Calculated properties

decomposition Si3H8* → SiH3SiH2* + SiH3* on Si/Ti-terminated C54-structured TiSi2(131) (axes a < b < c) | optB88-vdW//rev-vdW-DF2 (remark: not checked against measurements; an adsorbate has partly split) | reaction energy at infinite separation of the adsorbed species: -1.31 eV
the reaction SiH2N(CH3)2* → N(CH3)2* + SiH2* on Mo/Si-terminated tetragonal MoSi2(110) | RPBE//rev-vdW-DF2 (remark: not checked against measurements) | reaction energy at infinite separation of the adsorbed species: -0.05 eV
amorphous Si3N4 with 4.3 NH2 and 4.3 NH per nm², etch step (*N)SiF3 + HF(g) → *NH + SiF4(g) (HF breaking the last Si-N back bond, with a neighbouring group of the surface as the proton's relay; once the site has reacted with 2 HF), at the Si that starts bonded to F at 1.57, F at 1.58, F at 1.59 and N at 1.68 Å, whose 1.68 Å bond breaks, 1.16 nm² cell | rev-vdW-DF2//r²SCAN+rVV10 (remark: not checked against measurements; its edge-sharing tetrahedra may be unusually reactive; one patch of a glass that a learned potential made; one site of one small amorphous model; the reference surface relaxed to a lower form; the surface is metastable, as it has a lower form) | E_rxn (non-interacting products minus non-interacting reactants): -0.73 eV | reaction energy from separated reactants to adsorbed products: -1.05 eV | desorption energy of the gas-phase product: 0.31 eV
the reaction CHC(O)CCHO* → CHCC(CH)O* + O* on Ir(100) | rev-vdW-DF2 (remark: not checked against measurements) | reaction energy at infinite separation of the adsorbed species: 0.17 eV
reaction C2* → 2 C* on Al/Co-terminated CoAl(110) precovered with 3.3 I per nm², 0.91 nm² surface supercell | r²SCAN+rVV10//rev-vdW-DF2 (remark: not checked against measurements; the slab's lower magnetic state isn't used) | reaction energy at infinite separation of the adsorbed species: -0.49 eV
LaAlO3 glass, reaction Al-O + H2O → Al-OH + H-O of one molecule with one Al-O bond, attack at Al with 4 O nearest neighbors, breaking a typical 1.78 Å bond to O, which has 2 Al and 1 La neighbors and bond angles of 114° and 122° with that bond | PBE0-D3(BJ) on r²SCAN+rVV10 geometries (remark: the same calculation in r2SCAN+rVV10 missed its lab check on reaction energies; a learned potential made the glass; other bonds change too; the search is unsure in glasses with a metal) | overall reaction energy from the free gas molecule and guest-free glass to the product (negative if downhill): 0.08 eV
ZnSnO3 glass, reaction Sn-O + H2O → Sn-OH + H-O of one molecule with one Sn-O bond, for a single typical 2.13 Å bond, target Sn 6-fold coordinated by O, leaving O attached to 1 Zn and 2 Sn at 102° and 134° to the bond | PBE0-D3(BJ) on r²SCAN+rVV10 geometries (remark: the same calculation in r2SCAN+rVV10 missed its lab check on reaction energies; a learned potential made the glass; other bonds change too; the search is unsure in glasses with a metal; the molecule falls apart with no barrier; the attacked bond doesn't fully break) | overall reaction energy from the free gas molecule and guest-free glass to the product (negative if downhill): 1.25 eV
the reaction Ni(tmeda)(C2H5)Cl* + H* → Ni(tmeda)Cl* + C2H6* on Ni(111), tmeda: tetramethylethylenediamine | optB88-vdW//rev-vdW-DF2 (remark: this method puts whole depositions too far uphill) | reaction energy at infinite separation of the adsorbed species: -0.90 eV